| Formula | Case | Method | Remark | Result |
|---|---|---|---|---|
| interstitial O near the interface of HfO2 on GaN(0001) | 1.0 Å into the amorphous HfO2 from interface 1, the Ga face, (0001), of GaN against HfO2, bonded to 2 Ga + 1 N at charge +2, bonded to 1 Ga + 2 Hf at charge -2 | TASK | one site in one model; the defect moves or rebonds away from this site; its depth differs with its charge; the same calculation in HSE06 missed its lab check | trap energy ET − EV for the +2/0 transition, with respect to the GaN valence band 0.08 eV |
| an N vacancy near the interface of Si3N4 on the polar faces of GaN | 1.5 Å into the amorphous Si3N4 from interface 1, the Ga face, (0001), of GaN against Si3N4 | HSE | one site in one model; the defect moves or rebonds away from this site; this method missed its lab check | trap energy ET − EV for the +1/-1 transition, with respect to the GaN valence band 2.30 eV |
| nitrogen vacancy near the SiO2/GaN(1-100) interface | 0.5 Å into the GaN from interface 1 | HISS | one site in one model; includes a wider rearrangement of the stack; the carrier is trapped on other atoms nearby; the same calculation in HSE06 missed its lab check | trap energy ET − EV for the +1/0 transition, with respect to the GaN valence band 3.34 eV; trap energy ET − EV for the 0/-1 transition, with respect to the GaN valence band 3.63 eV |
| near-interface V_Ga-2H complex at Al2O3 on GaN(0001) | 0.8 Å into the GaN from interface 1, the Ga face, (0001), of GaN against Al2O3 | TASK | one site in one model; a metastable level in HSE06; includes a wider rearrangement of the stack; the same calculation in HSE06 missed its lab check | trap energy ET − EV for the +3/+2 transition, with respect to the GaN valence band 0.77 eV |
| Ga-site vacancy close to the Al2SiO5/GaN(0001) interface | 6.1 Å into the GaN from interface 1, the Ga face, (0001), of GaN against Al2SiO5, at a site bonded to 4 N | HISS | one site in one model; a metastable level in HSE06; the defect moves or rebonds away from this site; not converged with the cell's size; the same calculation in HSE06 missed its lab check | trap energy ET − EV for the +3/+2 transition, with respect to the GaN valence band 1.36 eV |